(0001) surface of AlN, hydrogen-terminated away from the reaction site, reaction SiH4(g) + NH2* → NH(SiH3)* + H2(g) (exchange with a surface group; the molecule's Si atom gives one of its own H atoms to the leaving group, and takes the surface's) at a surface Al atom, H on 3 of every 4 surface atoms, including a neighbouring Al, 1.00 nm² slab cell by r²SCAN+rVV10 (remark: the surface rearranged as it relaxed) -> Si-N bond length of the newly formed bond in the product 1.69 Å, Si-H bond length of the newly formed bond in the product 1.47 Å
dried amorphous SiO2, with strained, exposed Si and 1.4 free OH per nm², C atom (in C3H9HfO3; bonded to 3 H and O; C-O 1.45 Å) of reacted Hf(OMe)4 (split into C3H9HfO3 (on O and Si) and CH3O (on Si)), coverage 0.69 per nm² by HSE06 ΔSCF on r²SCAN+rVV10 geometries (remark: not checked against measurements; one small patch, and a learned potential made the glass; the surface is metastable, as it has a lower form; other products may be lower) -> C 1s BE shift referenced to C with 3 H and one O as bonded neighbours in Hf(OMe)4 vapour 0.83 eV
the gas-phase dissociative ionization e⁻ + PCl2(NEtMe) → PCl2 + NEtMe⁺ (rearranged) + 2 e⁻ by CCSD(T)//ωB97X-D3(BJ) (remark: not checked against measurements) -> reaction threshold energy from thermochemistry at 0 K 8.36 eV
pristine ruthenium (0001) substrate, Ta atom (in C8H24N4Ta; bonded to 4 N, and to Ru of the surface) of reacted Ta(NMe2)5 (split into C8H24N4Ta (on Ru) and C2H6N (on Ru)), at a coverage of 0.99/nm² by r²SCAN+rVV10 (remark: other products may be lower) -> minimum bond distance r$_{min}$(Ta–N) 2.05 Å, maximum Ta–N bond length 2.32 Å, Ta(adsorbate)-Ru(surface) bond distance 2.55 Å, height relative to the topmost heavy atom of the surface before adsorption 2.4 Å